Li₂MnF₅ in P1̄, O atom occupying a F lattice site (next to 2 Li and 2 Mn), 1 in 20 / SOGGA11 / total magnetic moment per cell: 1 Bohr magnetons / maximum spin magnetic moment on a single atom: 3.642 Bohr magnetons
Ga3Al4P6As in R3m, Pb substituting for Ga (next to 4 P), 1 in 9 / rSCAN (remark: doubtful) / total magnetic moment per cell: 0.250 Bohr magnetons / maximum spin magnetic moment on a single atom: 0.027 Bohr magnetons
chalcopyrite silver gallium telluride, Se atom occupying a Ga lattice site, 1 in 8 / DFT (PBEsol) / total magnetic moment per cell: 0.989 Bohr magnetons / maximum spin magnetic moment on a single atom: 0.181 Bohr magnetons
Zn2TiO4 in Fd-3m, Li substituting for Zn, 1 in 8 / r2SCAN+D3(BJ) (remark: doubtful: the moment doesn't fit the electron count, so bands are partly filled on this k-mesh) / total magnetic moment per cell: 0.784 Bohr magnetons / maximum spin magnetic moment on a single atom: 0.056 Bohr magnetons
spinel ZnGa2O4 in Fd-3m, Rh substituting for Zn, 25% Rh / DFT (LDA) / total magnetic moment per cell: 3 Bohr magnetons / maximum spin magnetic moment on a single atom: 2.118 Bohr magnetons
Ba2TiSnO6 in Fm-3m, neutral H interstitial, 40-atom cell / DFT (r2SCAN) / total magnetic moment per cell: 1 Bohr magnetons / maximum spin magnetic moment on a single atom: 0.544 Bohr magnetons
lead diselenide in I4/mcm, Er atom occupying a Pb lattice site, 1 in 8 / DFT (r2SCAN) (remark: doubtful) / total magnetic moment per cell: 2.848 Bohr magnetons / maximum spin magnetic moment on a single atom: 2.666 Bohr magnetons
Cr2Se3 in P-31c, Co substituting for Cr (site 2 of 3), 1 in 16 / DFT (r2SCAN) (remark: doubtful: the run may have ended in a false, metastable or unconverged electronic or spin state) / total magnetic moment per cell: 45.02 Bohr magnetons
wolframite-type magnesium molybdate in P2/c, Pd atom occupying a Mg lattice site, 1 in 4 / DFT (PBEsol) (remark: doubtful: the moment doesn't fit the electron count, so bands are partly filled on this k-mesh) / total magnetic moment per cell: 1.82 Bohr magnetons / maximum spin magnetic moment on a single atom: 0.935 Bohr magnetons
K₂H₆SnO₆ in R3̄, neutral H-site vacancy, 60-atom cell / DFT (PBEsol) (remark: doubtful: the cell isn't fully relaxed) / total magnetic moment per cell: 1 Bohr magnetons / maximum spin magnetic moment on a single atom: 0.622 Bohr magnetons
aluminum vanadate in Pnc2, Br atom occupying an O lattice site (next to 2 Al and 1 V), 1 in 16 / DFT (PBEsol) / total magnetic moment per cell: 1 Bohr magnetons
YNiBi in I4̄m2, neutral Y antisite on the Bi site, under +2% of biaxial strain in the (001) plane, 24-atom cell / DFT (LDA) (remark: doubtful: the moment doesn't fit the electron count, so bands are partly filled on this k-mesh) / total magnetic moment per cell: 0.621 Bohr magnetons / maximum spin magnetic moment on a single atom: 0.046 Bohr magnetons
zinc-blende mercury telluride, Ge atom occupying a Te lattice site, 1 in 27 / DFT (r2SCAN) (remark: doubtful) / total magnetic moment per cell: 0.498 Bohr magnetons / maximum spin magnetic moment on a single atom: 0.058 Bohr magnetons
andalusite (Al₂SiO₅), Cr atom occupying a Si lattice site, 1 in 4 / PBEsol+U / total magnetic moment per cell: 1.999 Bohr magnetons / maximum spin magnetic moment on a single atom: 2.063 Bohr magnetons
FeIr₉Rh₂ in P4/mmm, Cu atom occupying a Rh lattice site, 1 in 8 / DFT (PBEsol) (remark: doubtful) / total magnetic moment per cell: 7.988 Bohr magnetons
ScIn₄AlN₆ in P3m1, Cd atom occupying an In lattice site (site 4 of 4), 1 in 16 / DFT (LDA) (remark: doubtful) / total magnetic moment per cell: 0.250 Bohr magnetons / maximum spin magnetic moment on a single atom: 0.050 Bohr magnetons